We ran r²SCAN+rVV10 on Cs2CeSc2S6 (cesium cerium scandium sulfide) [C2/m, No. 12] and found that its Sc-site V_zz is 0.58 ×10²¹ V/m², its η_Q(Sc) is 0.04, its absolute value of eQV_zz/h at the scandium nucleus is 3.10 MHz and its max. NQR freq. (Sc) is 0.664 MHz.

We ran r²SCAN on Gd5Si3 (gadolinium silicide) [P63/mcm, No. 193] and found that its mean net atomic charge of Gd from Bader analysis is 1.26 e and its mean net atomic charge of Si from Bader analysis is -2.10 e.

When Ni3Rh2 intermetallic [R-3m, No. 166] is calculated with r²SCAN, the volume-specific absorption cross-section σ_abs/V of a small sphere in H₂O (400–700 nm) is 9.8 μm²/μm³ and the volume-specific absorption cross-section σ_abs/V of a small sphere in H₂O (700–1350 nm) is 2.5 μm²/μm³.

When TiSbS4 [C2/m] is calculated with r²SCAN+rVV10, the volume-specific absorption cross-section σ_abs/V of a small sphere in H₂O (400–700 nm) is 13 μm²/μm³ and the volume-specific absorption cross-section σ_abs/V of a small sphere in H₂O (700–1350 nm) is 4.9 μm²/μm³.